Calculated properties

GGA-PBEsol run on TaMo2W6 in Imm2 finished: ΔEf = -0.1 eV per atom
r²SCAN run on BiInSe3 in No. 62 finished: ΔEf = -0.6 eV per atom
HSE run on Ti3Fe5RuGe3 in Imm2 finished: ΔEf = -0.2 eV per atom
r2SCAN+rVV10 run on RhGaSb in No. 216 (remark: doubtful: it includes the strain energy of another functional's geometry) finished: ΔEf = -0.4 eV per atom